{"compound": "TaNbO5", "space_group": "Pmc21", "method": "r2SCAN", "alloy formation enthalpy from the Pbam parent compounds Ta2O5 and Nb2O5 [meV/atom]": 1.397}
{"compound": "TaNb3O10", "space_group": "Pm", "method": "LDA", "alloy formation enthalpy from the Pbam parent compounds Ta2O5 and Nb2O5 [meV/atom]": 0.516}